DFT results

Within HSE06 hybrid DFT, Ta2Ti3Ir (#166) is found to have a volume of 16.6 Å³/atom.

half-Heusler LiCdSb was studied in DFT (PBEsol), where its volume equals 24.2 Å³/atom.